{"compound": "InGaZnO4 in a low-density amorphous state at 5.53 g/cm³", "system": "O atom (bonded to 1 In and 3 Zn; 2.82 Å from the defect) at interstitial H (charge +1; as a hydroxyl; nearest metals Zn at 2.4 Å, Zn at 2.4 Å, Zn at 2.4 Å, Ga at 2.4 Å and In at 2.7 Å)", "method": "r²SCAN", "remark": "not checked against measurements; a learned potential made the glass; without the cell's charged background, about 0.2 eV higher per unit of positive charge; with the core hole its sign may differ", "O 1s binding energy shift in the initial-state approximation, relative to the O mean in the pristine film [eV]": 0.47, "O 1s binding energy shift in the initial-state approximation, relative to the same atom without the defect [eV]": 0.06}
{"compound": "low-quartz SiO2 (0001) surface covered with geminal silanols at 9.7 OH groups per nm²", "system": "etch step (*O)2SiF2 + H2(g) → (*O)SiHF2 + *OH (H2 breaking the Si-O back bond), supercell cross-section 1.44 nm²", "method": "transition-state theory on HSE06-D3(BJ)//r2SCAN+rVV10", "remark": "r2SCAN+rVV10 missed its lab check on barriers; a higher saddle may lie on the way; a lower path may exist", "log10 reaction rate (s⁻¹ per free site, from gas, 1 Torr, 25 °C)": -37.8, "log10 reaction rate (s⁻¹ per free site, from gas, 1 Torr, 250 °C)": -19.9, "log10 reaction rate (s⁻¹ per free site, from gas, 1 Torr, 600 °C)": -10.4}
{"compound": "4H-SiC", "system": "molybdenum at an interstitial site (Mo_i), 4H polytype, neutral charge state, defect concentration 1 × 10²⁰ cm⁻³, directionally averaged", "method": "PBEsol (partly with r2SCAN force constants) + T-matrix and Boltzmann transport", "remark": "the same calculation in r2SCAN missed its lab check; from a small supercell, whose images affect the defect strongly; the force constants are rough", "κL reduction at 300 K [%]": 67, "1/κ_defective − 1/κ_pristine at 300 K [m K/kW]": 4.7}
{"compound": "alpha-Al2O3", "space_group": "R-3c", "system": "Br on O's site, net spin 1 μB at charge +2 and 0 μB at charge +1, in a metastable form at charge +2", "method": "r²SCAN", "remark": "one charge is never the lowest (negative U); one charge would lose its carrier to a band; such barriers missed their lab check, and real ones can be far lower", "height of the crossing point above the initial-state minimum in the configuration coordinate diagram, hole capture at q = +1 [eV]": 0.39}
{"compound": "RuAl (110) surface, bare before adsorption, with 12.0 × 10¹⁴ Br atoms/cm² adsorbed", "system": "1.00 nm^2 surface supercell", "method": "r2SCAN+rVV10", "remark": "a rebuilt layer, which a real surface needn't reach; r2SCAN+rVV10's magnetism here may be an artefact", "mean net atomic charge (Bader) before modification, surface Al that gains 1 added Br neighbors [e]": 1.72, "post-modification mean Bader charge of surface Al bound to 1 added Br [e]": 2.09, "⟨d(Al–Ru)⟩ of the intact back bonds before modification for surface Al bonded to 1 of the added Br atoms [Å]": 2.574, "average length of the unbroken Al–Ru back bonds after surface modification, for surface Al atoms with 1 added Br attached [Å]": 2.575}
{"compound": "Σ5 (001) coincidence-site-lattice twist boundary decorated with fluorine in body-centred cubic molybdenum", "system": "interstitial solute, 1.01×10¹⁴ atoms/cm²", "method": "r²SCAN", "shortest F–Mo interatomic distance [Å]": 2.29, "F solute Bader net charge [e]": -0.83, "normal expansion relative to the clean grain boundary [Å]": 0.07}
{"compound": "CH3C(C)CHC(C)CH2(ads) on O-precovered Ru(0001) with an O areal density of 3.9 × 10^14 cm⁻²", "system": "cell cross-section 1.02 nm^2", "method": "optB88-vdW//rev-vdW-DF2", "remark": "the same calculation in rev-vdW-DF2 missed its lab check on clean surfaces", "formation energy referenced to gas-phase CH4 and H2 [eV]": 6.44, "adsorption energy penalty vs. the clean surface (positive = weaker binding) [eV]": 0.88}
{"compound": "β-Si3N4", "system": "silicon-site boron (B_Si), spin magnetic moments of 1 and 0 μB in charge states 0 and -1, respectively", "method": "r²SCAN", "remark": "this method missed its lab check", "E(0/-) - E_VBM [eV]": 0.34, "E_CBM - E(0/-) [eV]": 4.64}
{"compound": "ligand redistribution TiCl4(g) + BH3(g) → TiHCl3(g) + BH2Cl(g)", "method": "collision-limit rate theory on PW6B95-D3(BJ)//ωB97X-D3(BJ)", "remark": "not checked against measurements; no saddle was found, and the real rate may be far lower", "log10 of an upper bound on the high-pressure-limit rate coefficient in cm³ molecule⁻¹ s⁻¹ at 100 °C": -17.8, "log10 of an upper bound on the high-pressure-limit rate coefficient in cm³ molecule⁻¹ s⁻¹ at 200 °C": -15.7, "log10 of an upper bound on the high-pressure-limit rate coefficient in cm³ molecule⁻¹ s⁻¹ at 300 °C": -14.3, "log10 of an upper bound on the high-pressure-limit rate coefficient in cm³ molecule⁻¹ s⁻¹ at 400 °C": -13.3}
{"compound": "clean monoclinic ZrO2(-111)", "system": "ordered monolayer of the amine C12H27N (R-NH2 → RNH2*, R = dodecyl)", "method": "r2SCAN+rVV10 on rev-vdW-DF2 geometries", "remark": "this kind of calculation missed its lab check", "coverage Γ with the lowest energy per adsorbed molecule (2.25 or 4.51) [molecules/nm²]": 2.25}
{"compound": "Si(100)-(2×1), with one H on each dimer atom", "system": "F atom (bonded to Si of the surface; one of 2 alike) of reacted XeF2 (split into Xe (with no bond to the surface) and 2 × F (on Si)), coverage 0.85 per nm²", "method": "r2SCAN on r2SCAN+rVV10 geometries", "remark": "other products may be lower", "Q_Bader of F (ground state) [e]": -0.88, "atoms-in-molecules (AIM) charge on F with the core vacancy present and its charge counted [e]": -0.07, "change in adsorbate Bader electron population from the ground state to the core-hole state (overestimates electron transfer)": 0.17}
{"compound": "Si3H8* dissociation into SiH3SiH2SiH2* + H* on ScSi(010) (Sc/Si termination, c < a < b setting)", "method": "optB88-vdW//rev-vdW-DF2", "remark": "the same calculation in rev-vdW-DF2 missed its lab check; it probably has a faster way to split", "Ea from the adsorbed reactant [eV]": 0.09, "transition-state energy relative to the gas-phase reactant [eV]": -2.13}
{"compound": "hydroxylated monoclinic HfO2(-111), with 2.3 terminal OH and 2.3 bridging OH per nm²", "system": "C atom (in C5HF6O2; bonded to H and 2 C) of reacted hexafluoroacetylacetone (enol) (split into C5HF6O2 (on Hf) and H (on O)), coverage 0.76 per nm²", "method": "r2SCAN ΔSCF on r2SCAN+rVV10 geometries", "remark": "its lab check passed, but had no case like this; other products may be lower", "C 1s XPS peak position on a binding-energy scale zeroed at the adsorbate-free surface's vacuum level and calibrated with one measured line [eV]": 290.12}
{"compound": "clean (100) surface of iridium", "system": "1.18 nm^2 surface supercell", "method": "RPBE//r2SCAN+rVV10", "vacuum level relative to the Fermi level [eV]": 5.40}
{"compound": "α-GaN", "system": "cobalt at an interstitial site (Co_i), charge +2, spin 3/2, about C3v symmetry, nucleus: N with 4 Ga at 1.98 to 2.00 Å, 2.41 Å from the atom with the most spin, mean of 3 alike", "method": "r2SCAN on HSE06 geometries", "remark": "in a test radical the isotropic part was over 25% off the all-electron value", "a_iso(¹⁴N) [MHz]": 5.53, "¹⁴N anisotropic hyperfine constant b (A∥ = a + 2b) [MHz]": 1.27}
{"compound": "clean tungsten (110) surface", "system": "reaction MoOCl4 → MoOCl3* + Cl* at a full inhibitor layer of acetylacetone (enol) (bound by Hacac → C5H7O2* + ½ H2; 2.7 per nm²), less one molecule per cell,, simulation cell cross-section 1.48 nm²", "method": "rev-vdW-DF2//r2SCAN+rVV10", "remark": "not checked against measurements; other bonds change too", "ΔE_rxn (separated reactants → adsorbed products) [eV]": -5.59}
{"compound": "the aqueous equilibrium [Cu(H2O)6]²⁺ + C2H4N4 ⇌ [Cu(C2H4N4)(H2O)5]²⁺ + H2O", "system": "ligand, in any protonation state: 3-amino-1,2,4-triazole", "method": "PBE0-D3(BJ)/SMD//B3LYP-D4 with 12 explicit outer waters", "remark": "the same calculation in ωB97M-V/SMD missed its lab check; the method's mean absolute error on like measurements is 2.2 log units", "log K for binding at 25 °C": 5.6}
{"compound": "Mg3TiNi2", "space_group": "Fd-3m", "system": "r2SCAN structure", "method": "r²SCAN", "product of bulk resistivity and electron mean free path, ρ₀λ, for constant mean free path [×10⁻¹⁶ Ω m²]": 22.6}
{"compound": "an isolated pair of neutral Ne and Ga atoms", "system": "lowest electronic state found, head-on collision, by centre-of-mass energy", "method": "scalar-relativistic MP2", "remark": "not checked against measurements", "r_min at 1 eV [Å]": 1.977, "r_min at 3 eV [Å]": 1.649, "r_min at 10 eV [Å]": 1.338, "r_min at 30 eV [Å]": 1.098, "r_min at 100 eV [Å]": 0.859, "r_min at 1000 eV [Å]": 0.424}
{"compound": "hydroxylated bixbyite In2O3(111) with a bridging OH coverage of 3.4 per nm², in which 1.1 OH per nm² have been replaced by F", "system": "reaction OH(surface) + 1/2 F2(g) → F(surface) + 1/2 O2(g) + 1/2 H2(g), 1.78 nm^2 surface supercell", "method": "RPBE//r2SCAN+rVV10", "remark": "not checked against measurements", "average reaction energy from zero to this coverage [eV]": -0.82}
{"compound": "Hf(CH3O)(MeCp)2(CH3)(NH2) adsorbed on Hf/N-terminated HfN(100)", "method": "optB88-vdW//rev-vdW-DF2", "remark": "the same calculation in rev-vdW-DF2 missed its lab check; the program warned about an electronic state; some starts fell apart, so it may be short-lived", "energy of formation from Hf(s), CH4(g), H2O(g), NH3(g) and H2(g) [eV]": 7.68}
{"compound": "initially bare TiN(100), after replacing 5.6 N per nm² by O", "system": "reaction N(surface) + H2O(g) + 1/2 H2(g) → O(surface) + NH3(g), 0.71 nm² cell", "method": "rev-vdW-DF2//r2SCAN+rVV10", "remark": "not checked against measurements", "average reaction energy from zero to this coverage [eV]": -0.43, "average reaction energy from 2.8 per nm² to this coverage [eV]": -0.35}
{"compound": "InGaZnO4 (R3m) with Si on 25% of the Zn sites (3.1×10²¹ cm⁻³)", "system": "crystal with Ga and Zn in separate layers, periodic array of neutral dopants, at the undoped r2SCAN lattice, no spin-orbit coupling", "method": "HSE06 on r2SCAN geometries", "remark": "this method missed its lab check", "computed shift in band-gap energy when the undoped host is given as many electrons, balanced by a uniform positive background charge [eV]": -0.433, "absorption-edge upshift ΔE (undoped host + jellium, same electron concentration n) [eV]": 2.531, "optical effective mass for the same electron doping modelled by a uniform neutralising background instead of dopants [m0]": 0.707, "unscreened plasma energy ħω_p of the undoped host at the same electron density in jellium [eV]": 3.46}
{"compound": "gaseous Zn2(C10H14NO)2(Et)2 (C10H14NO has SMILES Cc1cccc(CC(C)(C)[O-])n1)", "system": "from the crystal with space group P1, 1 formula unit per primitive cell", "method": "rev-vdW-DF2", "dipole moment μ [D]": 2.58, "mean Zn-N bond length [Å]": 2.186, "mean Zn-O bond length [Å]": 2.035, "mean Zn-C bond length [Å]": 1.981}